Calculated properties

## B2 FeSi, at 12 GPa
HSE03 results
remark: doubtful: the average over energy may be far from the value at the Fermi level itself, and can even change the other way
mean density of states in a window of roughly ±0.2 eV centred on EF: 0.126 states/eV per atom

## TaVNi6 in Cmmm
r2SCAN results
mean density of states in a window of roughly ±0.2 eV centred on EF: 0.525 states/eV per atom